Simulation summary

r2SCAN+rVV10 gives an N atom (in C6H18HfN3; bonded to 2 C and Hf; accepting an H bond from O; one of 3 alike) of the adsorbed product of the step O-H* + Hf(NMe2)4 → O-Hf(NMe2)3* + HNMe2 on 4H-SiC(0001), with one OH on each top Si atom (coverage 1.02 per nm²) (remark: an idealized termination; the product may have lower forms) a d(N–C) of 1.45 Å, a d(N–Hf) of 2.07 Å, a r(H···A) as hydrogen-bond acceptor from O–H of 2.16 Å and a height h above the top non-H atom of the adsorbate-free slab of 2.5 Å.

r2SCAN+rVV10 gives an N atom (bonded to 2 C and Si, and to Hf of the surface) of intact adsorbed SiMe2(NMe2)2 on amorphous HfO2 with 6.7 OH per nm² (coverage 0.84 per nm²) (remark: one small patch, and a learned potential made the glass) a d(N–C) of 1.48 Å, a d(N–Si) of 1.81 Å, a nitrogen–hafnium bond distance to the surface of 2.66 Å and a height h above the top non-H atom of the adsorbate-free slab of -1.0 Å.

r2SCAN+rVV10 gives an N atom (bonded to 3 C, and to Si of the surface) of intact adsorbed NMe3 on clean CoSi2(111) with the surface stacking sequence Si/Co/Si (coverage = 0.91/nm2) a d(N–C) of 1.48 Å, a nitrogen–silicon bond distance to the surface of 2.04 Å and a height h above the top non-H atom of the adsorbate-free slab of 2.1 Å.

r2SCAN+rVV10 predicts that an N atom (in C10H24MoN3; bonded to 2 C and Mo) of the adsorbed product of the step Si-H* + Mo(NtBu)2(NMe2)2 → Si-Mo(NtBu)2(NMe2)* + HNMe2 on Si(100)-(2×1), with one H on each dimer atom (coverage 0.85 per nm²) (remark: the product may have lower forms) has a d(N–C) of 1.45 Å, a d(N–Mo) of 1.95 Å and a height h above the top non-H atom of the adsorbate-free slab of 3.3 Å.

r2SCAN+rVV10 predicts that an N atom (in C7H11NZr; bonded to 2 C and Zr; accepting an H bond from O) of the adsorbed product of the step O-Zr(C5H5)(NMe2)2* + H → O-Zr(C5H5)(NMe2)* + HNMe2 (earlier: ZrCp(NMe2)3 binds at O-H and loses NMe2 as HNMe2) on α-cristobalite SiO2(101) with 4.9 single silanols per nm² (coverage 0.61 per nm²) (remark: the product may have lower forms) has a d(N–C) of 1.46 Å, a d(N–Zr) of 2.17 Å, a r(H···A) as hydrogen-bond acceptor from O–H of 1.60 Å and a height h above the top non-H atom of the adsorbate-free slab of 1.6 Å.

r2SCAN+rVV10 predicts that an N atom (bonded to 2 C, and to Cu of the surface) of intact adsorbed pyridine on clean Cu(111) (coverage = 1.14/nm2) has a d(N–C) of 1.34 Å, a nitrogen–copper bond distance to the surface of 2.06 Å and a height h above the top non-H atom of the adsorbate-free slab of 2.2 Å.

r2SCAN+rVV10 predicts that an N atom (in C2H6N; bonded to 2 C, and to Ge of the surface) of the adsorbed product of the step SiMe3(NMe2) → SiMe3* + NMe2* on adsorbate-free Ge(100) with buckled Ge-Ge dimers in a p(2×2) arrangement (coverage = 0.78/nm2) (remark: the product may have lower forms) has a d(N–C) of 1.45 Å, a nitrogen–germanium bond distance to the surface of 1.87 Å and a height h above the top non-H atom of the adsorbate-free slab of 1.3 Å.

r2SCAN+rVV10 predicts that an N atom (in C6H18N3O3Zr; bonded to 2 C and Zr) of the adsorbed product of the step O-Zr(NMe2)3* + O3 → O-Zr(NMe2)2(NMeCH2-OOOH)* (earlier: Zr(NMe2)4 binds at O-H and loses NMe2 as HNMe2) on surface-hydroxylated m-ZrO2(-111) (4.5 OH_br/nm²) (coverage = 0.75/nm2) (remark: the product may have lower forms) has a d(N–C) of 1.45 Å, a d(N–Zr) of 2.09 Å and a height h above the top non-H atom of the adsorbate-free slab of 3.2 Å.

r2SCAN+rVV10 predicts that an N atom (bonded to 3 C, and to Al of the surface) of intact adsorbed NMe3 on clean α-Al2O3(0001) (coverage = 0.73/nm2) has a d(N–C) of 1.48 Å, a nitrogen–aluminum bond distance to the surface of 1.97 Å and a height h above the top non-H atom of the adsorbate-free slab of 2.3 Å.

r2SCAN+rVV10 gives an N atom (in C6H18HfN3; bonded to 2 C and Hf) of the adsorbed product of the step Hf(NMe2)4 → Hf(NMe2)3* + NMe2* on clean anatase TiO2(101) surface (coverage = 0.86/nm2) (remark: the product may have lower forms) a d(N–C) of 1.45 Å, a d(N–Hf) of 2.04 Å and a height h above the top non-H atom of the adsorbate-free slab of 3.2 Å.

r2SCAN+rVV10 predicts that an N atom (bonded to 2 C and Si, and to Ir of the surface; one of 2 alike) of intact adsorbed SiMe2(NMe2)2 on clean Ir(111) (coverage = 0.98/nm2) has a d(N–C) of 1.49 Å, a d(N–Si) of 1.81 Å, a nitrogen–iridium bond distance to the surface of 2.28 Å and a height h above the top non-H atom of the adsorbate-free slab of 2.4 Å.

r2SCAN+rVV10 gives an N atom (in C2H6N; bonded to 2 C, and to Si of the surface) of the adsorbed product of the step SiMe3(NMe2) → SiMe3* + NMe2* on beta-Si3N4 (0001) (clean surface) (coverage = 0.67/nm2) (remark: the surface is metastable, as it has a lower form; the product may have lower forms) a d(N–C) of 1.45 Å, a nitrogen–silicon bond distance to the surface of 1.70 Å and a height h above the top non-H atom of the adsorbate-free slab of 1.3 Å.

r2SCAN+rVV10 gives an N atom (in C9H24HfN3; bonded to 2 C and Hf; one of 3 alike) of the adsorbed product of the step N-H* + Hf(NEtMe)4 → N-Hf(NEtMe)3* + HNEtMe on AlN(10-10) surface with every topmost Al capped by one NH2 and every topmost N by one H (coverage = 1.08/nm2) (remark: the product may have lower forms) a d(N–C) of 1.46 Å, a d(N–Hf) of 2.13 Å and a height h above the top non-H atom of the adsorbate-free slab of 2.1 Å.

r2SCAN+rVV10 gives an N atom (in CH3N; bonded to C, and to 3 Ru of the surface) of the adsorbed product of the step NMe2* → NMe* + CH3* (earlier: NMe2 is adsorbed alone) on clean Ru(0001) (coverage = 0.99/nm2) (remark: the product may have lower forms) a d(N–C) of 1.46 Å, a minimum N–Ru bond distance to the substrate of 2.00 Å, a maximum bond length r_max(N–Ru_surf) of 2.01 Å and a height h above the top non-H atom of the adsorbate-free slab of 1.2 Å.